Calculated properties

r²SCAN+rVV10 run on Ba₂InBiO (space group P2₁/m) finished: electrons per atom (filled shells, Bi 6s) = 1.7, band centre from the valence band top (filled shells, Bi 6s) = -10.50 eV, electrons per atom (filled shells, Bi 6p) = 4.2, band centre from the valence band top (filled shells, Bi 6p) = -1.82 eV, electrons per atom (filled shells, O 2p) = 5.1, band centre from the valence band top (filled shells, O 2p) = -3.63 eV
r2SCAN meta-GGA run on La₃Mn₂Ge₇ (space group Cmmm) finished: electrons per atom (filled shells, La 5d) = 2.2, band centre from the Fermi level (filled shells, La 5d) = -2.86 eV, electrons per atom (filled shells, La 4f) = 0.2, band centre from the Fermi level (filled shells, La 4f) = -1.57 eV, electrons per atom (filled shells, Mn 3d) = 5.7, band centre from the Fermi level (filled shells, Mn 3d) = -2.87 eV
r2SCAN meta-GGA run on EuRhTeO₆ (space group P-31c) finished: electrons per atom (filled shells, Te 5s) = 0.8, band centre from the Fermi level (filled shells, Te 5s) = -10.41 eV, electrons per atom (filled shells, Te 5p) = 1.2, band centre from the Fermi level (filled shells, Te 5p) = -6.67 eV, electrons per atom (filled shells, O 2p) = 4.9, band centre from the Fermi level (filled shells, O 2p) = -3.88 eV
r2SCAN meta-GGA run on Mg₃Mn₄S₈ (space group C2/m) finished: electrons per atom (filled shells, Mn 3d) = 5.2, band centre from the Fermi level (filled shells, Mn 3d) = -3.55 eV, electrons per atom (filled shells, S 3p) = 5.1, band centre from the Fermi level (filled shells, S 3p) = -3.52 eV